Computed values

compound, space group, case, theory, remark, result
"PtSSe (S-Pt-Se upward) on PtS₂, AbC BaC stacked heterobilayer", -, "sites lettered from the bottom, anions in capitals, strained to a common lattice", HSE06 on r²SCAN+rVV10 geometries, not checked against measurements, "valence band edge Ev relative to the upper vacuum level (at fractional position 0.23 along the line from Γ to K) -5.642 eV; contribution of layer 1 from the bottom to the valence band maximum 39 %; contribution of layer 2 from the bottom to the valence band maximum 61 %; conduction-band minimum E_CBM at fractional position 0.50 along Γ→M, with the vacuum level above set to zero -3.984 eV; proportion of the conduction-band-edge state localised in layer 1 from the bottom 45 %; proportion of the conduction-band-edge state localised in layer 2 from the bottom 55 %"
(0001)-oriented wurtzite Ga₀.₆₇Sc₀.₃₃N between shorted (110)-oriented tantalum electrodes, -, "8 cation planes thick, ordered alloy with zigzag chains of the rarer cation, bcc Ta strained to fit the film, single domain", PBEsol on r²SCAN+rVV10 geometries, "the same calculation in HSE06 missed its lab check; the electrode is strained by up to 6.4%; an interface reacted; rough, as the potential in the film isn't linear", Schottky barrier for electrons ΦBn (P away from the contact) 1.03 eV; n-type Schottky barrier with polarisation pointing towards the interface 0.92 eV; φBp at the interface where P points from the electrode into the film 1.96 eV; depth of the valence-band maximum below the electrode Fermi level (P toward the interface) 2.07 eV
pristine In₀.₅Ga₀.₅As (110) facet, -, "Cl atom (in Cl3Si; bonded to Si; one of 3 alike) of reacted SiCl4 (split into Cl3Si (on As) and Cl (on Ga)), coverage 0.69 per nm²", r²SCAN on r²SCAN+rVV10 geometries, the alloy is an ordered stand-in; other products may be lower, "ground-state q_Bader(Cl) -0.75 e; final-state Bader charge of Cl, including the core-hole charge -0.03 e; number of electrons gained by the adsorbate on core-hole formation from Bader analysis, which overestimates the charge transfer 0.40; difference between the highest and lowest initial-state Cl 2p3/2 shifts of like atoms 0.42 eV"
low-cristobalite SiO₂(101) carrying 4.9 single silanol (≡Si–OH) sites per nm², -, "etch step (*O)Si(CH3)3 + HF(g) + H2O(g) → *OH + H2O(g) + SiF(CH3)3(g) (HF breaking the last Si-O back bond, with H2O as the proton's relay), 1.63 nm² cell", transition-state theory on HSE06-D3(BJ)//r²SCAN+rVV10 with a CCSD(T) cluster correction, r2SCAN+rVV10 missed its lab check on barriers, base-10 logarithm of the first-order rate constant in s⁻¹ for reaction of the adsorbed reactant at 25 °C -17.0; base-10 logarithm of the first-order rate constant in s⁻¹ for reaction of the adsorbed reactant at 250 °C -4.6; base-10 logarithm of the first-order rate constant in s⁻¹ for reaction of the adsorbed reactant at 600 °C 1.9
Cl diffusing outward at the Cu(100) surface, -, "1.7 Cl atoms/nm², from its most stable site 2.15 to 4.3 Å deep to that on the surface", BEEF-vdW on rescaled rev-vdW-DF2 geometries, "not checked against measurements; metastable, as a structure with a displaced host atom lies over 1 eV lower; a lower route may have been missed; the saddle leads to a state with a displaced host atom", "effective barrier for the overall process, ZPE not included 0.08 eV"
diamond (C), -, "substitutional N impurity (N_C), net spin 1 μB at charge 0 and 0 μB at charge -1", HISS, this method missed its lab check, (0/-) charge transition level above the VBM 5.10 eV; (0/-) charge transition level below the CBM 0.92 eV
oxygen interstitial near the heterointerface of an amorphous ZrO₂ film on amorphous Al₂O₃, -, "5.5 Å into the amorphous Al2O3 from interface 1, bonded to 2 Al + 1 O at charge 0, bonded to 4 Al at charge -2", hybrid DFT (HSE06), one site in one model; a metastable level; includes a wider rearrangement of the stack; not converged with the cell's size; this method missed its lab check; includes rebonding, "1D configuration coordinate offset ΔQ, charge states 0/-1 11.3 amu^½ Å"
HfSiO4, I41/amd, "Si on Hf's site next to a vacancy of Hf, charge -1, spin 1/2, about C1 symmetry, nucleus: Hf with 8 O at 2.08 to 2.30 Å, 4.24 Å from the atom with the most spin", hybrid DFT (HSE06), the isotropic part lacks core polarization, isotropic hyperfine coupling constant of ¹⁷⁷Hf -1.36 MHz; ¹⁷⁷Hf anisotropic hyperfine parameter b (A∥ = a + 2b) 0.13 MHz
wurtzite AlN, P63mc, "Zn on Al's site next to Zn on Al's site, charge -1, spin 1/2, about Cs symmetry, nucleus: Zn with 4 N at 1.97 to 2.10 Å, part of the defect, 2.1 Å from the atom with the most spin", hybrid DFT (HSE06), -, zinc-67 nuclear quadrupole coupling constant (NQCC) 32.9 MHz; asymmetry parameter η 0.31; spin-up minus spin-down electron count in the atom's Voronoi cell 0.043 electrons; PAW-sphere s spin population of the atom -0.008 electrons; spin-up minus spin-down p occupation in the atom's PAW sphere 0.018 electrons; d-orbital spin population in the atom's PAW sphere 0.037 electrons
gas-phase abstraction Sc(acac)3 + OH → Sc(CH3C(O)CHC(CH2)O)(acac)2 + H2O, -, acac: acetylacetonate, ωB97M-V//ωB97X-D3(BJ), this method missed its lab check on transition metals' reaction enthalpies, "ΔH of reaction at 298 K -95.0 kJ/mol; ΔG_rxn (100 °C, 1 bar) -101.9 kJ/mol; ΔG_rxn (200 °C, 1 bar) -104.0 kJ/mol; ΔG_rxn (300 °C, 1 bar) -106.2 kJ/mol; ΔG_rxn (400 °C, 1 bar) -108.4 kJ/mol"
monoclinic ZrO₂, -, "H interstitial next to substitutional Ta on the Zr site (Hᵢ–Ta_Zr), in its lowest form at each charge", DD-r²SCAN, the supercell may bias an open shell's anisotropy; not checked against measurements, "rate of change of the formation energy with equibiaxial tensile strain in (001), charge -1, Fermi level at the top of the valence band -73 meV/%; linear coefficient of E_f(ε) for uniaxial stress in the [100] direction, ε > 0 in tension, charge state -1, εF at the VBM -57 meV/%"
wurtzite GaN with 8.33% Be and 8.33% Zr on the cation sublattice, -, "stress-free, one quasi-random Ga40Be4Zr4N48 cell, uniform polarization reversal through the layered hexagonal structure", DFT-PBEsol, not checked against measurements, "polarisation switching barrier 345.5 meV per formula unit; E_reversed − E_initial (dopants fixed in place) -6.0 meV per formula unit; ½ΔP on switching, c-axis component 129.4 μC cm⁻²"
an O dangling bond (backed by one Si) near the interface of SiO2 on Si0.5Ge0.5(001) strained to Si, -, "5.3 Å into the amorphous SiO2 from interface 1, total charge 0, reaction: O-H + H′2 → O-H′ + HH′", HSE06 + transition-state theory with a kT/h prefactor, one path at one site in one model; the products have a lower arrangement; this method missed its lab check, decadic logarithm of the ZPVE-corrected rate constant of the reverse reaction in s⁻¹ at 125 °C -23.2; decadic logarithm of the ZPVE-corrected rate constant of the reverse reaction in s⁻¹ at 400 °C -8.2
4H-SiC, P63mc, "Sc on Si's site next to interstitial O, 4H polytype, charge 0, spin 1/2, on the quasi-cubic site of Si, about Cs symmetry, nucleus: Si with 4 C at 1.83 to 1.88 Å, 1.83 Å from the atom with the most spin, mean of 2 alike", r²SCAN on HSE06 geometries, the isotropic part lacks core polarization, isotropic HFCC of ²⁹Si 28.1 MHz; ²⁹Si anisotropic hyperfine parameter b (with A∥ = a + 2b) -0.87 MHz
ZrSi2, Cmcm, Y on Zr's site, DFT (r2SCAN), not checked against measurements, "Y impurity formation energy, referenced to bulk Y and bulk Zr 0.46 eV"
gas-phase dissociative electron attachment e⁻ + WMe6 → WMe5⁻ + CH3, -, -, CCSD(T)//ωB97X-D3(BJ), not checked against measurements, 0 K thermochemical threshold energy 0.60 eV
ScAl, "Pm3̄m, cubic", "free-standing wire, 1.08 nm across and running along [100],, 16 atoms per repeat, as Al8Sc8", RPBE on rescaled r²SCAN geometries, "functionals differ widely on its moments; its moments gain little, and may vanish with more k-points", Fermi-level DOS per atom 0.709 states/(eV atom)
alpha-Al₂O₃, -, "substitutional Ga on the Al site next to substitutional Ga on the Al site (Ga_Al–Ga_Al), charge +1, spin 1/2, about C1 symmetry, nucleus: Al with 6 O at 1.85 to 1.97 Å, 3.31 Å from the atom with the most spin", DD-PBE0 on HSE06 geometries, "the sign means little, as η is near 1", aluminum-27 nuclear quadrupole coupling eQV_zz/h 1.91 MHz
RP Sr₄Zr₃O₁₀, -, "(001) film at -2% biaxial strain, space group P21/c", DFT (LDA), not checked against measurements; the Ruddlesden-Popper cell can't hold tilts that may lower it, E(strained) − E(stress-free) 144.0 meV per formula unit; mean of the two in-plane principal stresses (tension taken as positive) -4.6 GPa
Al-terminated D023-ZrAl₃(110) under thermal ALD of ZrAl₃ with ZrBr₄ and Al(CH₃)₃ pulses in that sequence, -, "doses: 10 Pa for 2 s then 100 Pa for 10 s, with 5 s purges", a mean-field microkinetic model on rev-vdW-DF2 (worse than guessing on published processes), "this model missed its lab check; saturation is unsure, as dense layers rebuild the surface; no growth of ZrAl3, with solid C favoured; that may be false, as this functional puts deposition too far uphill", net per-cycle Al growth at 300 °C 0.00 atoms/nm²; net per-cycle Zr growth at 300 °C 0.00 atoms/nm²
CHNHC(ads) → CHNC(ads) + H(ads) on CoSi₂(110) with mixed Co/Si termination, -, -, optB88-vdW//rev-vdW-DF2, the same calculation in rev-vdW-DF2 missed its lab check, transition-state energy relative to the adsorbed reactant 0.69 eV
a-InZnO (In:Zn = 5:1), -, "H atom (neighbours In at 1.77 Å (which has 4 O), In at 1.97 Å (5 O); nearest O at 2.61 and 2.70 Å) at an O vacancy holding one H (charge -1; as H on metal; the missing O was bonded to 3 In; nearest metals In at 1.9 Å, In at 2.0 Å, In at 3.4 Å, In at 3.5 Å and Zn at 3.5 Å)", HSE06 on r²SCAN geometries, "such values missed their lab check, which had only other elements; a learned potential made the glass; it may ionize in a larger cell; metals trap two of the electrons, and in HSE06 such forms are almost never as stable as charge +1", C_Q(²H) 0.078 MHz; electric field gradient asymmetry parameter 0.13
MoSi₂, "I4/mmm, tetragonal", "V_Mo–P complex, P next to 7 Si and 1 Mo", DFT (r2SCAN), -, shortest phosphorus-silicon distance 2.26 Å; shortest phosphorus-molybdenum distance 2.66 Å; P offset from the closest perfect-lattice Mo position (a vacancy) 0.74 Å
monoclinic HfO₂, -, "substitutional Nb on the Hf site next to substitutional Mg on the Hf site (Nb_Hf–Mg_Hf), charge 0, spin 1/2, about C1 symmetry, nucleus: Nb with 7 O at 1.84 to 2.31 Å, part of the defect, 4.24 Å from the atom with the most spin", hybrid DFT (HSE06), not checked against measurements; this charge is never the stable one, ⁹³Nb quadrupolar coupling constant (CQ) -52.1 MHz; asymmetry parameter η 0.53